When monoclinic Nb1 Ti3 Zn1 [No. 12] is calculated with r2SCAN, the electrons per atom (filled shells, Ti 3d) is 3.0, the band centre from the Fermi level (filled shells, Ti 3d) is -1.17 eV, the electrons per atom (filled shells, Nb 4d) is 4.6, the band centre from the Fermi level (filled shells, Nb 4d) is -1.49 eV, the electrons per atom (filled shells, Zn 3d) is 9.9 and the band centre from the Fermi level (filled shells, Zn 3d) is -7.16 eV.
We ran r²SCAN+rVV10 on triclinic In1 Se3 Sn1 [No. 2] and found that its electrons per atom (filled shells, In 5s) is 1.1, its band centre from the Fermi level (filled shells, In 5s) is -6.12 eV, its electrons per atom (filled shells, In 5p) is 1.6, its electrons per atom (filled shells, Sn 5s) is 1.5, its band centre from the Fermi level (filled shells, Sn 5s) is -6.90 eV and its electrons per atom (filled shells, Sn 5p) is 1.9.
When hexagonal Cu2 Hf1 Sn1 [No. 194] is calculated with r2SCAN, the electrons per atom (filled shells, Sn 5p) is 3.4 and the band centre from the Fermi level (filled shells, Sn 5p) is -4.04 eV.
When triclinic C<sub>36</sub>H<sub>20</sub>F<sub>4</sub>N<sub>10</sub>O<sub>8</sub> [No. 2] is calculated with r²SCAN+rVV10, the electrons per atom (filled shells, N 2p) is 2.7, the band centre from the valence band top (filled shells, N 2p) is -6.21 eV, the electrons per atom (filled shells, F 2p) is 5.0 and the band centre from the valence band top (filled shells, F 2p) is -7.30 eV.
When orthorhombic Pd2 Te6 V1 [No. 58] is calculated with r²SCAN+rVV10, the electrons per atom (filled shells, Pd 4d) is 9.2, the band centre from the Fermi level (filled shells, Pd 4d) is -3.61 eV, the electrons per atom (filled shells, V 3d) is 3.9, the band centre from the Fermi level (filled shells, V 3d) is -1.48 eV, the electrons per atom (filled shells, Te 5s) is 1.9 and the band centre from the Fermi level (filled shells, Te 5s) is -11.54 eV.
When tetragonal Ir1 O6 Sb1 Zn1 [No. 102] is calculated with r2SCAN, the electrons per atom (filled shells, Zn 3d) is 9.9, the band centre from the valence band top (filled shells, Zn 3d) is -4.50 eV, the electrons per atom (filled shells, Ir 5d) is 6.3, the band centre from the valence band top (filled shells, Ir 5d) is -4.00 eV, the electrons per atom (filled shells, Sb 5s) is 0.7 and the band centre from the valence band top (filled shells, Sb 5s) is -8.82 eV.
When trigonal As3 O8 Tl1 [No. 147] is calculated with r2SCAN, the electrons per atom (filled shells, As 4p) is 1.2, the band centre from the valence band top (filled shells, As 4p) is -6.20 eV, the electrons per atom (filled shells, O 2p) is 4.9 and the band centre from the valence band top (filled shells, O 2p) is -3.19 eV.
We ran r²SCAN+rVV10 on monoclinic Ba6 I3 P2 Rh1 [No. 12] and found that its electrons per atom (filled shells, Ba 5p) is 6.0, its band centre from the valence band top (filled shells, Ba 5p) is -12.74 eV, its electrons per atom (filled shells, Rh 4d) is 9.2, its band centre from the valence band top (filled shells, Rh 4d) is -0.48 eV, its electrons per atom (filled shells, P 3p) is 5.0 and its band centre from the valence band top (filled shells, P 3p) is -0.38 eV.
When SrPtCuGe2 [I-4m2] is calculated with r2SCAN, the electrons per atom (filled shells, Pt 5d) is 9.1, the band centre from the Fermi level (filled shells, Pt 5d) is -3.65 eV, the electrons per atom (filled shells, Cu 3d) is 9.7, the band centre from the Fermi level (filled shells, Cu 3d) is -3.21 eV, the electrons per atom (filled shells, Ge 4s) is 1.6 and the band centre from the Fermi level (filled shells, Ge 4s) is -8.87 eV.
When triclinic C<sub>15</sub>H<sub>19</sub>NO<sub>4</sub> [No. 2] is calculated with r²SCAN+rVV10, the electrons per atom (filled shells, C 2p) is 2.7, the band centre from the valence band top (filled shells, C 2p) is -5.36 eV, the electrons per atom (filled shells, H 1s) is 0.7, the band centre from the valence band top (filled shells, H 1s) is -5.78 eV, the electrons per atom (filled shells, O 2p) is 4.5 and the band centre from the valence band top (filled shells, O 2p) is -4.72 eV.
When orthorhombic Ga2 Ir3 Ti1 [No. 65] is calculated with r2SCAN, the electrons per atom (filled shells, Ti 3d) is 2.8, the band centre from the Fermi level (filled shells, Ti 3d) is -3.68 eV, the electrons per atom (filled shells, Ir 5d) is 8.0, the band centre from the Fermi level (filled shells, Ir 5d) is -3.82 eV, the electrons per atom (filled shells, Ga 4s) is 1.1 and the band centre from the Fermi level (filled shells, Ga 4s) is -8.71 eV.
We ran r2SCAN on monoclinic Co1 Pt2 Rh6 [No. 12] and found that its electrons per atom (filled shells, Co 3d) is 7.5, its band centre from the Fermi level (filled shells, Co 3d) is -2.98 eV, its electrons per atom (filled shells, Rh 4d) is 8.2, its band centre from the Fermi level (filled shells, Rh 4d) is -2.96 eV, its electrons per atom (filled shells, Pt 5d) is 8.9 and its band centre from the Fermi level (filled shells, Pt 5d) is -3.87 eV.